Calculated properties

Task: estimate the optB88-vdW result for AuBr (gold(I) bromide) in P42/ncm.
Answer: C33 24.66 GPa, C44 9.22 GPa and VRH Poisson's ratio 0.324